Simulation summary

| crystal | symmetry | case | theory | V/N [Å^3/atom] |
|---|---|---|---|---|
| tetragonal Hf$_2$Zn | I4/mmm, tetragonal | - | LDA | 18.4 |
| tetragonal ZrTiAg | I4mm, tetragonal | -1% uniaxial strain along [100] | r²SCAN | 19.1 |